Calculated properties

HSE06 with spin-orbit coupling run on Be4GeSi2BC3N (R3m) finished: offset of the lowest direct bandgap above the fundamental bandgap (HSE06 hybrid functional with spin–orbit interaction) = 2.53 eV, SOC-induced band gap narrowing (HSE06) = 0.02 eV
HSE06 with spin-orbit coupling run on clausthalite (lead monoselenide) finished: offset of the lowest direct bandgap above the fundamental bandgap (HSE06 hybrid functional with spin–orbit interaction) = 0.00 eV, SOC-induced band gap narrowing (HSE06) = 0.57 eV
HSE06 with spin-orbit coupling run on Cu2Se (P43212) finished: offset of the lowest direct bandgap above the fundamental bandgap (HSE06 hybrid functional with spin–orbit interaction) = 0.27 eV, SOC-induced band gap narrowing (HSE06) = 0.03 eV
HSE06 with spin-orbit coupling run on tetragonal Cd₃BeTe₄ (I4̄2m) finished: offset of the lowest direct bandgap above the fundamental bandgap (HSE06 hybrid functional with spin–orbit interaction) = 0.00 eV, SOC-induced band gap narrowing (HSE06) = 0.30 eV